According to r2SCAN meta-GGA, AuPdNiTi (I-4m2, No. 119) has a shear modulus G of 69.5 GPa, a Young's modulus of 186 GPa, a negative ratio of transverse to axial strain of 0.34, a density of 11.9 g/cm3, a bulk modulus −V(∂P/∂V) of 193 GPa and a universal anisotropy index A^U of 1.6.
According to r2SCAN meta-GGA, BiIrAs (P21/c, No. 14) has an electron effective mass along b of 0.17 m_0, an electron effective mass me* at 10° to [10−1] of 0.43 m_0 and an electron effective mass me* at 10° to [101] of 1.1 m_0.
According to r2SCAN meta-GGA, Ga5RhCo4 (P4/mmm, No. 123) has a volume per atom of 12.0 A^3/atom.
According to r2SCAN+rVV10, CdK4Br6 (R-3c, No. 167) has a compression modulus of 18 GPa.
At the r2SCAN+rVV10 level, Ga2Mg2S5 (P-3m1, No. 164) shows an energy offset between the first and second valence bands of 0.00 eV.
According to r2SCAN meta-GGA, YW2Si2 (I4/mmm) has a wavelength at the reflectance minimum of 750 nm and a reflectance at the dip minimum of 45 %.
According to r2SCAN meta-GGA, Ir3Ba2O10 (C2/m, No. 12) has a volume scaling exponent of the magnetic moment of 0.93 and a bulk modulus −V(∂P/∂V) of 129 GPa.
According to r2SCAN meta-GGA, Pd7CuAu4 (P-1) has a D(EF) of 0.84 per eV per atom.